Cu2CdSnS2TeSe (P1) was studied in LDA (remark: doubtful: it includes the strain energy of another functional's geometry), where its Cu2CdSnS2Se2–Cu2CdSnS2Te2 mixing energy (C2 endmembers as reference) equals 6.211 meV/atom.